Simulation summary

hydroxylated (101) face of α-cristobalite SiO2 with 4.9 OH nm⁻² present as single silanols, band of the symmetric N-C stretch of CH3 bonded to N (mixed with the N-N stretch of NH bonded to Hf and N; one mode per cell) at the reacting site after the step O-HfCl3* + Me2NNH2 → O-HfCl2(NHNMe2)* + HCl (earlier: HfCl4 binds at O-H and loses Cl as HCl), 1.6 nm² surface cell | rev-vdW-DF2 (remark: not checked against measurements; the product may have lower forms) | infrared intensity per cell for polarization perpendicular to the surface: 1.5 km/mol